[HSE12] Bi-I: computed E_g = 0.00 eV; vs experiment: smallest direct gap = 0.01 eV (semimetal, gap at L point, approximate)
[BEEF-vdW] tetragonal Ag1 Be1 Cu1 S4 Si1 (space group No. 82): average electron effective mass = 0.28 m₀
[hybrid DFT (HSE06)] tetragonal barium ruthenium nitride Ba2RuN2 (space group No. 139): computed E_g = 0.38 eV
[DFT (LDA)] orthorhombic Se2 Si1 (space group No. 72), at 6 GPa: computed E_g = 0.75 eV; vs experiment: Se2 Si1 (phase not stated) at ambient pressure: band gap = 2.4 eV